{"compound": "CdMg2Se2Te", "space_group": "Cmc21", "method": "PBEsol", "low-frequency dielectric constant": 8.6}
{"compound": "AlZnAgTi", "space_group": "No. 216", "method": "HSE06", "frequency of the lowest Γ-point optical mode (negative values denote imaginary frequencies) [cm-1]": 127.0}
{"compound": "CsBr3", "space_group": "P-1", "method": "HSE06", "theoretical energy gap [eV]": 2.91}
{"compound": "BaGeAs2O8", "space_group": "No. 12", "method": "r2SCAN+D3(BJ)", "volume per atom [Å^3/atom]": 13.8}
{"compound": "FeLiF4", "space_group": "No. 65", "method": "r2SCAN+rVV10", "hole effective mass m_h* harmonically averaged over directions [mₑ]": 1.937, "max. atomic spin moment m_s [Bohr magnetons]": 4.112}
{"compound": "Pb3CdS4", "space_group": "R-3m", "method": "r2SCAN", "E_f [eV per atom]": -0.69}
{"compound": "Ru3W5", "space_group": "No. 65", "method": "HSE06", "Debye temperature from elastic constants [K]": 401.4}
{"compound": "Li4KCsAsP", "space_group": "No. 25", "method": "PET-MAD-S 1.6+D3(BJ) (machine-learned potential)", "frequency of the lowest Γ-point optical mode (negative values denote imaginary frequencies) [cm-1]": 63.38}
{"compound": "Sn2HfSe6", "space_group": "No. 148", "system": "uniaxial strain ε = +1.2% along [11-20]", "method": "r2SCAN+D3(BJ)", "remark": "without LO-TO splitting", "maximum zone-center phonon frequency (no LO-TO splitting) [cm-1]": 237}
{"compound": "PtMg2O4", "space_group": "No. 74", "method": "r2SCAN", "E_f [eV per atom]": -2.00}
{"compound": "InRu2Nb", "space_group": "No. 225", "method": "LDA", "density of electronic states g(E) within roughly 0.4 eV on either side of the Fermi level [states/eV per atom]": 0.234}
{"compound": "SnSi6C", "space_group": "No. 6", "system": "(100) biaxial strain, ε = -1.5%", "method": "HISS", "strain energy [meV per atom]": 5.682, "average in-plane stress (σ_xx + σ_yy)/2 (tensile > 0) [GPa]": -3.732}
{"compound": "Al3AgSc4", "space_group": "No. 139", "method": "PET-OMat-S (machine-learned potential)", "remark": "doubtful: it relaxed to a cell whose proportions differ from the given one's by over 8%", "incompressibility [GPa]": 76}
{"compound": "InFrSe2", "space_group": "No. 166", "method": "r2SCAN+D3(BJ)-ATM", "remark": "without LO-TO splitting", "maximum zone-center phonon frequency (no LO-TO splitting) [cm-1]": 182}
{"compound": "Ga3RuCaLi", "space_group": "No. 160", "system": "(0001) biaxial strain, ε = -1.5%", "method": "PBEsol", "remark": "without LO-TO splitting", "maximum zone-center phonon frequency (no LO-TO splitting) [cm-1]": 340}
{"compound": "B2AsSb", "space_group": "R3m", "system": "+2.4% biaxial strain in the (0001) plane", "method": "WC", "strain energy [meV per atom]": 16.36, "average in-plane stress (σ_xx + σ_yy)/2 (tensile > 0) [GPa]": 6.459}